C<sub>12</sub>H<sub>7</sub>LaN<sub>2</sub>O<sub>7</sub> (space group Cc, monoclinic) by r2SCAN+rVV10 shifted to the HSE06 gap => long-wavelength limit of the optical refractive index n<sub>∞</sub> 1.92, optical dielectric constant 3.70, real part of the complex refractive index at 589 nm 2.04, birefringence Δn at long wavelengths 0.498, 589 nm birefringence 0.644, Abbe number 8.4
IrSe2F (space group P3m1) by r2SCAN+rVV10 shifted to the HSE06 gap => long-wavelength limit of the optical refractive index n<sub>∞</sub> 3.03, optical dielectric constant 9.15, real part of the complex refractive index at 589 nm 3.58, birefringence Δn at long wavelengths 0.678, 589 nm birefringence 1.059, photon energy at which the direct absorption coefficient reaches 1 μm⁻¹ 2.46 eV
Sc<sub>2</sub>I<sub>3</sub>Br (space group C2/m, monoclinic) by r2SCAN+rVV10 shifted to the HSE06 gap => long-wavelength limit of the optical refractive index n<sub>∞</sub> 3.36, optical dielectric constant 11.3, real part of the complex refractive index at 589 nm 2.24, birefringence Δn at long wavelengths 2.142, 589 nm birefringence 0.995, photon energy at which the direct absorption coefficient reaches 1 μm⁻¹ 0.58 eV
ZrO2 (space group Pbca) by r2SCAN shifted to the HSE06 gap => long-wavelength limit of the optical refractive index n<sub>∞</sub> 2.02, optical dielectric constant 4.09, real part of the complex refractive index at 589 nm 2.06, birefringence Δn at long wavelengths 0.021, 589 nm birefringence 0.025, Abbe number 38; vs experimental value: ZrO2 (baddeleyite, P21/c): size of the birefringence = 0.07 (greatest minus least index); ZrO2 (phase not stated): refractive index = 2.2 (average index), electronic permittivity = 4.8 (from refractive index squared)